First-principles data

compound & symmetry & case & functional & remark & defect formation energy [eV] \\
\hline
HfTiSb & #129 & neutral v$_\text{Hf}$ defect, 24-atom cell, chemical potentials of the pure elements & LAK & doubtful: it includes the strain energy of another functional's geometry & 1.47 \\
SrPd$_4$In & #216 & neutral Pd$_\text{Sr}$ defect, 24-atom cell, chemical potentials of the pure elements & r2SCAN+rVV10 & - & 2.34 \\
Mn2CoPd2Ni3 & Pmm2 & neutral Ni vacancy (next to 4 Mn, 2 Ni and 6 Pd), 32-atom cell, from the pure elements & r2SCAN+rVV10 & doubtful: it includes the strain energy of another functional's geometry & 1.44 \\
Pd$_{12}$CuSn$_6$ & #148 & neutral v$_\text{Sn}$ defect, 38-atom cell, chemical potentials of the pure elements & DFT-r2SCAN & - & 2.35 \\